{"formula": "wurtzite AlN", "case": "carbon in an interstitial position, charge +3, spin 1/2, about C3v symmetry, nucleus: Al with 4 N at 1.81 to 1.94 Å and 1 C at 2.24 Å, 2.24 Å from the atom with the most spin, mean of 3 alike", "xc": "r²SCAN on HSE06 geometries", "remark": "this charge is never the stable one; a lower, rearranged state exists; the isotropic part lacks core polarization", "isotropic ²⁷Al hyperfine coupling a [MHz]": 1.75, "axial ²⁷Al hyperfine coupling b (A∥ = a + 2b) [MHz]": 0.38}
{"formula": "α-Al2O3", "case": "complex formed by hydrogen in an interstitial position and hydrogen in an interstitial position, charge +1, spin 1/2, about C1 symmetry, nucleus: Al with 6 O at 1.90 to 1.93 Å and 1 H at 1.98 Å, 1.98 Å from the atom with the most spin", "xc": "r²SCAN on HSE06 geometries", "remark": "this charge is never the stable one; the isotropic part lacks core polarization", "isotropic ²⁷Al hyperfine coupling a [MHz]": -20.8, "axial ²⁷Al hyperfine coupling b (A∥ = a + 2b) [MHz]": 1.07}